Calculated properties

| Compound | Space group | Theory | ΔE_f [eV atom⁻¹] |
|---|---|---|---|
| trigonal NiCoRuGe6 | #156 | SevenNet-0 (machine-learned potential) | -0.2 |